With r2SCAN meta-GGA, we obtain for the F_{O}–Ca_{Al} center in alpha-aluminium oxide (ground-state configuration in each charge state) (remark: the supercell may bias an open shell's anisotropy; not checked against measurements) a slope of the formation energy with tensile biaxial strain in the (001) plane (charge +1, Fermi level at the valence band top) of -282 meV/%, a slope of the formation energy with tensile strain under uniaxial stress along [100] (charge +1, Fermi level at the valence band top, minimum over orientations) of -142 meV/% and a slope of the formation energy with tensile strain under uniaxial stress along [100] (charge +1, Fermi level at the valence band top, maximum over orientations) of -60 meV/%.

Calculations on the Ti_{Ga}–Be_{Ga} center in beta-gallia (space group C2/m) (ground-state configuration in each charge state) with HSE06 hybrid DFT (remark: the supercell may bias an open shell's anisotropy; not checked against measurements) yield a slope of the formation energy with tensile biaxial strain in the (001) plane (charge -1, Fermi level at the valence band top) of 49 meV/% and a slope of the formation energy with tensile strain under uniaxial stress along [100] (charge -1, Fermi level at the valence band top) of 7 meV/%.

Calculations on the In_{Hf}–C_{O} center in monoclinic hafnium dioxide (space group P21/c) (ground-state configuration in each charge state) with HSE06 hybrid DFT (remark: the supercell may bias an open shell's anisotropy; not checked against measurements) yield a slope of the formation energy with tensile biaxial strain in the (001) plane (charge 0) of -100 meV/% and a slope of the formation energy with tensile strain under uniaxial stress along [100] (charge 0) of -76 meV/%.